BeSiO3 (Ibam) was studied in HSE06 hybrid DFT, where its theoretical E_gap equals 7.55 eV.
Within r²SCAN+U, tetragonal Cs2MgNiO4 (No. 82) is found to have a theoretical E_gap of 0.23 eV.
tetragonal PbHg2F6 (No. 139) was studied in HSE06 hybrid DFT, where its theoretical E_gap equals 2.58 eV.
Within r2SCAN meta-GGA, rhombohedral LiCuTa2O6 (No. 146) is found to have a theoretical E_gap of 1.35 eV.
rhombohedral NaMnF3 (No. 160) was studied in r²SCAN+U, where its theoretical E_gap equals 2.80 eV.
Within HSE06 hybrid DFT, hexagonal SrPa2O6 (No. 193) is found to have a theoretical E_gap of 4.96 eV.
Within HSE06 hybrid DFT, Tl3SbSe3 (R3m) is found to have a theoretical E_gap of 0.82 eV.
Within HSE06 with spin-orbit coupling, SrS (Pm-3m) is found to have a theoretical E_gap of 2.70 eV. Measurements on SrS (Fm-3m) find a band gap of 4.1 eV (298 K).
Within r²SCAN+D4, YBiS3 (Pnma) is found to have a theoretical E_gap of 1.93 eV.
rhombohedral RbAgPd2F6 (No. 155) was studied in HSE06 hybrid DFT, where its theoretical E_gap equals 3.68 eV.
Within HSE06 hybrid DFT, CmBO3 (P21/m) is found to have a theoretical E_gap of 5.57 eV.
cubic NaTl2LuF6 (No. 225) was studied in r2SCAN meta-GGA, where its theoretical E_gap equals 4.84 eV.
Lu3AlO6 (R3) was studied in DD-r²SCANH with spin-orbit coupling, where its theoretical E_gap equals 7.31 eV.
VOBr (Pmmn) was studied in r²SCAN+U+rVV10, where its theoretical E_gap equals 1.44 eV.
Within DD-RSH-CAM with spin-orbit coupling, AlSiSe3 (R-3) is found to have a theoretical E_gap of 2.86 eV.
trigonal MgSbAsO6 (No. 149) was studied in HSE06 hybrid DFT, where its theoretical E_gap equals 4.63 eV.
monoclinic MnCl3 (No. 15) was studied in r²SCAN+U+rVV10, where its theoretical E_gap equals 0.00 eV.
orthorhombic KSrBiF6 (No. 44) was studied in HSE06 hybrid DFT, where its theoretical E_gap equals 6.44 eV.
Within r2SCAN meta-GGA, tetragonal LuTl2 (No. 139) is found to have a theoretical E_gap of 0.00 eV.
cubic Zn2SiS4 (No. 227) was studied in HSE06 hybrid DFT, where its theoretical E_gap equals 1.77 eV.
Rb3HgBr5 (I4/mcm) was studied in r²SCAN+rVV10, where its theoretical E_gap equals 2.56 eV.
LuFeAl2 (Cmcm) was studied in r2SCAN meta-GGA, where its theoretical E_gap equals 0.00 eV.
Within r2SCAN meta-GGA, BiThGeTaO8 (I-4) is found to have a theoretical E_gap of 4.02 eV.
cubic CsClO4 (No. 215) was studied in HSE06 hybrid DFT, where its theoretical E_gap equals 7.13 eV.
rhombohedral KAu3S2 (No. 166) was studied in HSEsol, where its theoretical E_gap equals 3.71 eV.
cubic Tl2PdCl6 (No. 225) was studied in HSE06 hybrid DFT, where its theoretical E_gap equals 1.71 eV.
Within r2SCAN meta-GGA, orthorhombic MgRhSi (No. 62) is found to have a theoretical E_gap of 0.00 eV.
orthorhombic Rb3Au2Br (No. 65) was studied in r2SCAN meta-GGA, where its theoretical E_gap equals 0.69 eV.
Within GGA-PBE, Hf6NiPd2 (I4/mcm) is found to have a theoretical E_gap of 0.00 eV.
Within HSE06 hybrid DFT, cubic Tl2MgO4 (No. 227) is found to have a theoretical E_gap of 1.76 eV.
monoclinic Li3YI6 (No. 5) was studied in r²SCAN+rVV10, where its theoretical E_gap equals 3.46 eV.
InMoF6 (R-3) was studied in r²SCAN+U, where its theoretical E_gap equals 3.36 eV.